DFT-r2SCAN predicts that Li₃Rh₂PaS₆ (C2/m, No. 12) has a sizes of spin moments (with spin-orbit coupling, Rh) of 0.52 μB, a sizes of spin moments (with spin-orbit coupling, Pa) of 0.38 μB and a net spin moment (with spin-orbit coupling) of 1.97 μB per formula unit.
r²SCAN+U gives Fe₂CrO₅ (C2/c, No. 15) a gap slope with pressure of -1.1 meV/GPa, a calculated gap slope with log volume of 0.23 eV, a calculated least direct gap slope with log volume of 0.59 eV, a log moment slope with log volume of 0.21 and a hydrostatic bulk modulus of 202 GPa.
DFT-r2SCAN predicts that Zr₆BiSb (Pm3̄, No. 200) has a plasma frequency of 3.98 eV, a rms Fermi velocity of 3.18 ×10⁵ m/s and a resistivity times mean free path of 10.5 ×10⁻¹⁶ Ω m².
DFT-r2SCAN gives Zn₃GaAl (P6₃mc, No. 186) a width of hyperbolic range of 0.00 eV and a mean interband ε2 from 800 to 2500 nm of 113.